Computed values

According to r2SCAN meta-GGA, Ra2Sc2O5 (Pbam) has a shear elastic modulus of 54 GPa and a Young's modulus of 139 GPa.
At the r2SCAN meta-GGA level, Ruddlesden-Popper Ca2MnO4 (I41/acd, no. 142) shows a shear elastic modulus of 85 GPa and a Young's modulus of 217 GPa.
According to r2SCAN+rVV10, orthorhombic CuGaTeS (I212121, no. 24) has a shear elastic modulus of 31 GPa and a Young's modulus of 82 GPa.
According to r2SCAN meta-GGA, pyrochlore Mn2Sb2O7 has a shear elastic modulus of 96 GPa and a Young's modulus of 243 GPa.
According to r2SCAN+rVV10, rhombohedral Mg3Pd4In2 (R-3m, no. 166) has a shear elastic modulus of 48 GPa and a Young's modulus of 125 GPa.
According to r2SCAN meta-GGA, tetragonal LiRhGe (P4/nmm, no. 129) has a shear elastic modulus of 32 GPa and a Young's modulus of 81 GPa.
According to r2SCAN+rVV10, monoclinic ZrAl31Bi16Sb16 (C2, no. 5) has a shear elastic modulus of 23 GPa and a Young's modulus of 59 GPa.
At the r2SCAN+D4 level, rhombohedral Nd4C2O (R-3m, no. 166) shows a shear elastic modulus of 19 GPa and a Young's modulus of 51 GPa.
According to r2SCAN meta-GGA, cubic LiTiCoGe (F-43m, no. 216) has a shear elastic modulus of 99 GPa and a Young's modulus of 243 GPa.
According to r2SCAN meta-GGA, orthorhombic Sc5Si2Bi2 (Cmce, no. 64) has a shear elastic modulus of 45 GPa and a Young's modulus of 112 GPa.
At the r2SCAN meta-GGA level, orthorhombic Ta4SiC2 (Cmcm, no. 63) shows a shear elastic modulus of 127 GPa and a Young's modulus of 328 GPa.
At the r2SCAN+rVV10 level, tetragonal AgMg2GaS4 (I-42m, no. 121) shows a shear elastic modulus of 20 GPa and a Young's modulus of 55 GPa.
According to r2SCAN meta-GGA, rhombohedral Ca2Pt3Ga (R-3m, no. 166) has a shear elastic modulus of 53 GPa and a Young's modulus of 139 GPa.
At the r2SCAN+rVV10 level, larnite (Ca2SiO4) shows a shear elastic modulus of 59 GPa and a Young's modulus of 151 GPa. Experiment gives Ca2SiO4 (phase not stated) a Young's modulus of 140 GPa.
At the r2SCAN+rVV10 level, CaSn4Te5 (I4/mmm) shows a shear elastic modulus of 28 GPa and a Young's modulus of 70 GPa.
According to r2SCAN meta-GGA, tetragonal LiPt6Zn2 (P42/mnm, no. 136) has a shear elastic modulus of 71 GPa and a Young's modulus of 188 GPa.
At the r2SCAN meta-GGA level, monoclinic Gd5Ru2O12 (C2/m, no. 12) shows a shear elastic modulus of 69 GPa and a Young's modulus of 182 GPa.
According to r2SCAN+rVV10, CaHfSb2 (R-3m) has a shear elastic modulus of 37 GPa and a Young's modulus of 93 GPa.
At the r2SCAN meta-GGA level, rhombohedral MnGe2Se4 (R-3m, no. 166) shows a shear elastic modulus of 18 GPa and a Young's modulus of 46 GPa.
According to r2SCAN+rVV10, Sc5GeTe5 (C2/m) has a shear elastic modulus of 40 GPa and a Young's modulus of 99 GPa.
At the r2SCAN+rVV10 level, orthorhombic MgMoTeO6 (P21212, no. 18) shows a shear elastic modulus of 37 GPa and a Young's modulus of 94 GPa.
At the DFT (PBEsol) level, Sc5SiTe5 (C2/m) shows a shear elastic modulus of 38 GPa and a Young's modulus of 95 GPa.
According to r2SCAN meta-GGA, La3SnN (Pm-3m) has a shear elastic modulus of 44 GPa and a Young's modulus of 111 GPa.
According to r2SCAN meta-GGA, tetragonal BaGe2P2 (P42mc, no. 105) has a shear elastic modulus of 35 GPa and a Young's modulus of 86 GPa.
At the r2SCAN+rVV10 level, tetragonal Th2Cu (I4/mcm, no. 140) shows a shear elastic modulus of 33 GPa and a Young's modulus of 86 GPa.
At the r2SCAN meta-GGA level, tetragonal Fe4Pt5Zn (P4/mmm, no. 123) shows a shear elastic modulus of 86 GPa and a Young's modulus of 227 GPa.
At the r2SCAN meta-GGA level, triclinic WTe7S8O32 (P1, no. 1) shows a shear elastic modulus of 16 GPa and a Young's modulus of 39 GPa.
At the r2SCAN+U level, pyroxene NaMnGe2O6 shows a shear elastic modulus of 48 GPa and a Young's modulus of 122 GPa.
According to r2SCAN meta-GGA, CrMo17N36 (R3m) has a shear elastic modulus of 218 GPa and a Young's modulus of 540 GPa.
At the r2SCAN meta-GGA level, orthorhombic MgFe48Sn15 (Fmm2, no. 42) shows a shear elastic modulus of 51 GPa and a Young's modulus of 135 GPa.
At the r2SCAN+U level, tetragonal CaCu2O4 (I41/a, no. 88) shows a shear elastic modulus of 60 GPa and a Young's modulus of 156 GPa.
At the r2SCAN meta-GGA level, LaZrPt (P4/nmm) shows a shear elastic modulus of 25 GPa and a Young's modulus of 70 GPa.